## clean α-Al2O3(0001) surface, etch step *Al + *OH + HBr(g) → *Al-Br + H2O(g) (HBr turning OH into H2O; once the site has reacted with 1 HBr), A_cell = 1.37 nm²
r2SCAN+rVV10 results
Al-Br distance at the transition state (a bond that the reaction forms): 2.54 Å
O-H distance at the transition state (a bond that the reaction forms): 1.67 Å
bromine–hydrogen separation in the transition state for the bond that breaks: 1.52 angstrom
O-Al distance at the transition state (a bond that the reaction breaks, shortest of 3): 1.88 Å
O-Al distance at the transition state (a bond that the reaction breaks, longest of 3): 2.58 Å

## Al(111) with 0.9 Br per nm² on its terrace, etch step *AlBr2 + *Br → AlBr3(g) (the Al is an adatom, and takes Br from the terrace), 1.10 nm² cell
r2SCAN+rVV10 results
interatomic Al-Br distance in the activated complex (bond made by the reaction): 3.25 angstrom
Al–Br distance at the saddle point, shorter of two bonds broken by the reaction: 2.44 angstrom
r‡(Al-Br), longer of two cleaved bonds: 4.07 angstrom
minimum possible magnitude of the TS imaginary frequency: 98 cm-1